{"compound": "CoCuGeSi", "space_group": "Pmc21", "method": "DFT (PBEsol)", "enthalpy of formation [eV atom⁻¹]": -0.20}
{"compound": "MgO3Si", "space_group": "R32", "method": "RPBE+D3", "remark": "doubtful: it includes the strain energy of another functional's geometry", "enthalpy of formation [eV atom⁻¹]": -2.53, "measured": "MgO3Si (I): formation enthalpy -1548.9 kJ/mol (298.15 K, HF solution calorimetry)"}
{"compound": "Al6IrNi2PtRh2", "space_group": "I4mm", "method": "DFT-LDA", "remark": "doubtful: it includes the strain energy of another functional's geometry", "enthalpy of formation [eV atom⁻¹]": -0.90}
{"compound": "HfO8Ti2Zr", "space_group": "I-4", "method": "r2SCAN meta-GGA", "enthalpy of formation [eV atom⁻¹]": -3.54}
{"compound": "ScGa2Al3N6", "space_group": "C2/m", "method": "MACE-MPA-0+D3(BJ) (machine-learned potential)", "enthalpy of formation [eV atom⁻¹]": -1.08}
{"compound": "MoSi6W2", "space_group": "Fmmm", "method": "DFT (PBE)", "enthalpy of formation [eV atom⁻¹]": -0.39}
{"compound": "AlAs2GaLa12", "space_group": "I4/mmm", "method": "RPBE+D3", "remark": "doubtful: it includes the strain energy of another functional's geometry", "enthalpy of formation [eV atom⁻¹]": -0.44}
{"compound": "Sn3GeSb4", "space_group": "P-3m1", "method": "DFT (PBE)", "enthalpy of formation [eV atom⁻¹]": 0.07}